DFT results

[PBEsol on r2SCAN+rVV10 geometries] unsupported 6-cation-layer slab model of the (0001) surface of α-Ga2O3 (corundum, R-3c), 2 adsorbed H2O per face per 22 Å² surface unit cell, indices based on a 5.0 × 5.0 × 13.4 Å unit cell (remark: the same calculation in r2SCAN+rVV10 missed its lab check): E_surf (mean of both faces, relative to the crystal and free H2O at 0 K) = -0.5 J m-2, ΔE_ads per H2O vs. the bare slab (exothermic if negative) = -1.109 eV
[HSE06-D3(BJ)//r2SCAN+rVV10] amorphous Al2O3 film surface with an areal OH density of 7.2/nm², reaction PhPO3H2 → C6H6O3P* + H* (by O-H scission; PhPO3H2 = phenylphosphonic acid), supercell area of 1.11 nm² (remark: r2SCAN+rVV10 missed its lab check on barriers; a lower path may exist; one patch of a glass that a learned potential made; other bonds change too; the slab has a lower form): transition-state energy relative to the separated reactants = -1.68 eV
[a collision-limit estimate on PBE0-D3(BJ)] gas-phase reaction Fe(dmp)3 → Fe(dmp)2 + dmp, dmp: 3-dimethylaminopropyl (remark: not checked against measurements; a ground state's spin is unsure): upper-limit estimate of log10(k_∞ / s⁻¹) at T = 200 °C = 7.6, upper-limit estimate of log10(k_∞ / s⁻¹) at T = 300 °C = 10.2, upper-limit estimate of log10(k_∞ / s⁻¹) at T = 400 °C = 11.9
[transition-state theory on rev-vdW-DF2//r2SCAN+rVV10] bare tungsten(110), bis(ethylcyclopentadienyl)ruthenium adsorbed on a full inhibitor layer of butanal (bound by butanal → C4H7O* + ½ H2; 4.0 per nm²), supercell area of 1.48 nm² (remark: not checked against measurements; with estimated vibrations): base-10 logarithm of the rate constant for desorption of the intact molecule in s⁻¹ at 150 °C = 12.8
[RPBE//r2SCAN+rVV10] OH-functionalized (0001) surface of 4H-SiC (one Si–OH bond per top Si atom), etch step (*C)3Si(OH) + HBr(g) → (*C)2SiBr(OH) + *CH (HBr breaking the Si-C back bond), in-plane cell area of 0.98 nm² (remark: r2SCAN+rVV10 missed its lab check on barriers; on the hexagonally stacked one of this polytype's two terraces): activation barrier relative to the adsorbed reactants = 4.23 eV, transition-state energy relative to the separated reactants = 4.27 eV, energy barrier for the reverse reaction, starting from an intermediate = 0.90 eV, overall activation barrier ΔE‡ (largest uphill difference between any state and a subsequent one) = 4.27 eV
[r2SCAN+rVV10] FE BaTiO3 (tetragonal, P4mm, (001) orientation) between the Ir-terminated faces of two IrAl(001) electrodes shorted together, BaO-terminated film of 17 cation planes, IrAl electrodes (CsCl structure) coherently strained to the film, sharp interfaces, monodomain (remark: this method missed its lab check; the electrode is strained by up to 6.2%; carriers spilled into the film in r2SCAN+rVV10, so barriers and fields reflect a pinned band edge, not the interface; includes any change in the interface's bonding): change in electron Schottky barrier height on polarization reversal (P away from minus toward the electrode) = -1.00 eV, electron barrier for polarization away from the electrode minus that for polarization toward it, with the difference scaled to a thick film = -0.80 eV, effective screening length of the electrodes = -0.102 Å
[RPBE//rev-vdW-DF2] MoF adsorbed on the silicon-terminated (112) face of tetragonal MoSi2 already covered with 12.1 fluorine atoms per square nanometer, A = 1.24 nm² (remark: the same calculation in rev-vdW-DF2 missed its lab check on clean surfaces; the surface itself rearranges; may include a further rebuilding of the surface): E_f [reference phases: Mo(s), HF(g), H2(g)] = -0.13 eV
[rev-vdW-DF2] SiBr3Cl adsorbate on TaSi2(10-12), Si-terminated (remark: this method missed its lab check): adsorption energy, with more negative values meaning stronger binding = -0.51 eV, E_form using HCl, SiH4, HBr and H2 gases as references = -3.54 eV